Simulation summary

CaCu5-type lanthanum pentanickel (space group P6/mmm); PBEsol; magnetic moment 0.21 μ_B/atom
full-Heusler VMn2Al, (110) surface plane, film 8.1 angstroms in thickness; r2SCAN (remark: doubtful); magnetic moment 1.20 μ_B/atom
RhCo (space group R-3m), (10-10) surface, 4.5 Å film; PBEsol; magnetic moment 1.24 μ_B/atom
CoPd2Ni3 (space group Amm2), (010) surface, 7.5 Å film; r2SCAN; magnetic moment 0.85 μ_B/atom
CoFe (space group Cmme); r2SCAN; magnetic moment 2.27 μ_B/atom; vs measured: CoFe (Pm-3m): saturation moment per atom = 2.5 μB (0 K)
CoAuCuIn (space group F-43m); AM05 (remark: doubtful); magnetic moment 0.20 μ_B/atom
Cr2Si2TeS5, sheet; rSCAN (remark: not the ground state); magnetic moment 0.60 μ_B/atom
ZrFe6Si5Ge (space group P-6m2); TPSS (remark: not the ground state); magnetic moment 0.61 μ_B/atom
TiGaCl6 (space group R3), isolated sheet, thickness 1 layer; PBEsol; magnetic moment 0.12 μ_B/atom
VPtSe2Te2 (space group Cm), isolated sheet, thickness 1 layer; vdW-DF-cx; magnetic moment 0.14 μ_B/atom
MnCuCdAl (space group P4mm); PBEsol; magnetic moment 0.65 μ_B/atom
Fe5Co2Pt2Ni (space group P2/m); revPBE; magnetic moment 1.95 μ_B/atom
CoNi2 (space group P-3m1), (0001) surface, 18.0 Å film; LDA; magnetic moment 1.01 μ_B/atom
VSnO4 (space group Cmmm), (100) surface plane, film 6.5 angstroms in thickness; PW91; magnetic moment 0.17 μ_B/atom
Ca2HfRuO6 (space group I4/m); rSCAN; magnetic moment 0.20 μ_B/atom
CrCoS2Br2, isolated sheet; PBE; magnetic moment 0.50 μ_B/atom
CrMnTe2 (space group P4/mmm), (110) surface plane, film 8.6 angstroms in thickness; LDA; magnetic moment 2.16 μ_B/atom
CdI2-type ferrous iodide; r2SCAN+rVV10; magnetic moment 1.33 μ_B/atom
CuSnO2 (space group I4mm), (100) surface plane, film 7.7 angstroms in thickness; PBEsol; magnetic moment 0.07 μ_B/atom
PdNi (space group P-3m1), (10-10) surface plane, film 4.6 angstroms in thickness; PBEsol; magnetic moment 0.54 μ_B/atom
FeCoB2 (space group Pmc21), (010) surface plane, film 11.7 angstroms in thickness; PBEsol; magnetic moment 0.35 μ_B/atom
HfTaTi2O8 (space group C2/m); HSE06; magnetic moment 0.08 μ_B/atom
B2 cobalt monosilicide; LDA; magnetic moment 0.15 μ_B/atom
EuZn2PAs (space group P3m1), (11-20) surface plane, film 8.2 angstroms in thickness; PBEsol; magnetic moment 1.40 μ_B/atom